Simulation summary

## hydroxylated α-cristobalite SiO2(101) with 4.9 single silanols per nm², reaction O-Hf(C5H5)2Cl* + H2O → O-Hf(C5H5)2(OH)* + HCl (co-reactant's ligand exchange; following O-H* + HfCp2Cl2 → O-Hf(C5H5)2Cl* + HCl; the grafted Hf is bonded to one O of the surface), 1.63 nm² supercell
rev-vdW-DF2//r2SCAN+rVV10 results
remark: r2SCAN+rVV10 missed its lab check on barriers; a higher saddle may lie on the way
activation energy from the adsorbed state: 1.12 eV
E_TS − E(separated reactants): 0.44 eV
E_b,rev from an intermediate state: 0.47 eV
E_a,overall incl. desorption (largest energy increase from any state to a later one): 1.18 eV